At the HSE06 level, GeSi7 (space group P-43m) shows a computed minimum direct band gap of 1.005 eV.